DFT results

According to r2SCAN+rVV10, Tl4Ca3O9 (C2/m) has a net magnetic moment μ of 0.00 μ_B/atom.
At the r2SCAN+rVV10 level, Mo2SiSe2S4 (P-3m1) shows an energy relative to the most stable decomposition products of 40 meV per atom.
According to HSE06 hybrid DFT, AgMg2InTe4 (I-42m) has a Δn at 248 nm (HSE06 bands) of 0.070 and an index of refraction at λ = 248 nm (HSE06) of 2.98.
According to r2SCAN meta-GGA, GaAlP2 (I-42d) has an average sound velocity vm of 4.52 km/s, a highest acoustic velocity v_max over all propagation directions of 7.51 km/s, a lowest elastic wave velocity along any direction of 3.42 km/s, a polycrystalline specific acoustic impedance ρv_L of 22.8 MRayl and an amorphous limit of the lattice thermal conductivity at room temperature from the Cahill model of 0.97 W/(m K).
According to Ziman's formula (on r2SCAN's electron-phonon coupling, with PBEsol's spin-orbit correction), ScTe2 (P-3m1) (spin-orbit: if heavy) has a relative increase in electron-phonon resistivity with temperature at room temperature in r²SCAN (spin-orbit correction included, if any) of 0.344 % per K.
At the r2SCAN+D4 level, Hf3As2Se9 (P31m) shows a net magnetic moment μ of 0.00 μ_B/atom.
According to r2SCAN meta-GGA, a (110)-oriented surface of Ge2AsO6 (P42/mnm) (remark: perhaps lowered by a distortion) has a surface energy σ of 0.39 J/m2.
At the r2SCAN meta-GGA level, AlNbO3 (P-6m2) shows a cell volume per atom of 10.2 Å3/atom.
According to DFT (PBEsol), Sc6Zr2HC6O (Fm-3m) has a ρ of 4.61 g/cm^3, an energy relative to the most stable decomposition products of 2 meV per atom and a N(EF) of 0.13 per eV per atom.
According to DFT (PBEsol), a (120)-oriented surface of lithium zinc orthogermanate (Pmn21) has a surface energy σ of 0.67 J/m2.
At the r2SCAN meta-GGA level, the (001) surface of Mg3As2I12 (P2/m) shows a surface energy σ of 0.03 J/m2.
According to r2SCAN meta-GGA, Hf3TiAl3 (P6mm) has a bulk modulus B0 of 123 GPa.
At the r2SCAN+U level, Na3CaFe2(PO4)3 (R-3c) shows a theoretical minimum direct energy gap of 3.25 eV.
At the r2SCAN+rVV10 level, a (0001)-oriented surface of GeSiBr (P-3m1) shows an E_vac − E_VBM of 5.37 eV.
In the lab, As2Se3 (amorphous) shows a density of 4.6 g/cm³. In the lab, As2Se3 (phase not stated) shows a cohesive energy of 2.93 eV per atom (heats of formation). At the r2SCAN+rVV10 level, diarsenic triselenide (Ia-3) shows a ρ of 4.72 g/cm^3, an energy relative to the most stable decomposition products of 92 meV per atom and a cohesive energy of 2.89 eV atom⁻¹.
According to r2SCAN meta-GGA, rock-salt scandium monosulphide (Fm-3m) has a TD-DFT optical penetration depth δp at λ = 30.4 nm of 11.2 nm, a TD-DFT optical penetration depth δp at λ = 58.4 nm of 13.6 nm, a TD-DFT reflectivity R at λ = 30.4 nm of 1.3 % and a TD-DFT reflectivity R at λ = 58.4 nm of 18.8 %.